DFT results

| Formula | System | Method | d_min(O_ads-La_surf) [Å] | Largest O-H bond length change, adsorbed minus free molecule [Å] |
|---|---|---|---|---|
| OH on bare hex-La2O3(0001) | intact molecule, surface coverage 0.83 nm^-2 | r2SCAN+rVV10 | 2.44 | -0.011 |